Calculated properties

rhombohedral Mg$_2$Mn$_3$S$_2$Te$_3$ (R3m, no. 160) by r2SCAN => hole mass (harmonic mean over directions) 0.379 m_e, largest spin moment on one atom 4.500 μB
orthorhombic Zn$_8$SSe$_2$Te$_5$ (Pmm2, no. 25) by r2SCAN => hole mass (harmonic mean over directions) 0.295 m_e
tetragonal LiLuO$_2$ (I4$_1$/amd, no. 141), +1.5% equibiaxial strain in (110) by LDA => hole mass (harmonic mean over directions) 0.999 m_e
triclinic C$_{11}$H$_{15}$CuCl$_2$N$_2$O$_2$ (P1, no. 1), fixed C$_{11}$H$_{15}$AuCl$_2$N$_2$O$_2$ cell by r2SCAN+D3(BJ)-ATM => hole mass (harmonic mean over directions) 3.936 m_e
In2HfCl6 (P-3m1) by r2SCAN+rVV10 => hole mass (harmonic mean over directions) 0.874 m_e
YCuTe2 (C2/m) by SCAN => hole mass (harmonic mean over directions) 0.318 m_e
orthorhombic BiInO$_3$ (Pna2$_1$, no. 33), +1.6% axial strain along [010] at fixed cross-section by PBEsol (remark: doubtful) => hole mass (harmonic mean over directions) 3.021 m_e
monoclinic ZnN$_6$ (C2, no. 5), P = 6 GPa by LDA (remark: doubtful) => hole mass (harmonic mean over directions) 1.463 m_e